DFT results

- Au3 Sr7 [P6₃mc, #186]: mBEEF density of states within about 0.4 eV of the Fermi level 0.795 states/eV per atom
- Ga1 Ir2 Ni1 Si2 Ti3 [Amm2, #38]: GGA-PBEsol density of states within about 0.4 eV of the Fermi level 0.616 states/eV per atom, shear modulus (Hill average) 90.81 GPa, Young's modulus (Hill average) 237.4 GPa, highest zone-centre vibration of the computed cell 377.5 cm⁻¹, energy of mixing from Ti3Ir2NiGa3 and Ti3Ir2NiSi3 in the P-62m structure -13.73 meV/atom, Poisson's ratio (Hill average) 0.307
- Ba8 Ca1 Sr2 [P1̄, #2], V_Ba⁰ (next to 7 Ba and 1 Sr), 33 atoms/cell: AM05 density of states within about 0.4 eV of the Fermi level 1.083 states/eV per atom
- Ir3 Zr5 [P6₃/mcm, #193], Au_Ir, 16.7% Au substitution: BLYP density of states within about 0.4 eV of the Fermi level 0.962 states/eV per atom
- Ti2W2C3 [R3m], Nb substituting for Ti (3-fold site), 1 in 8: vdW-DF3-opt1 density of states within about 0.4 eV of the Fermi level 0.430 states/eV per atom
- Cu1 Ti3 [P4/mmm, #123], V_Ti⁰ (next to 12 Ti), 32 atoms/cell: r²SCAN+rVV10 (remark: doubtful: the average over energy may be far from the value at the Fermi level itself, and can even change the other way) density of states within about 0.4 eV of the Fermi level 1.084 states/eV per atom
- Au1 Ca1 Si3 Sr1 [Fmmm, #69]: r²SCAN+SOC density of states within about 0.4 eV of the Fermi level 0.195 states/eV per atom
- NbCrPt6 [P4/mmm]: r²SCAN density of states within about 0.4 eV of the Fermi level 0.687 states/eV per atom, spin polarisation near the Fermi level 45.35 %, largest spin moment on one atom 3.563 μB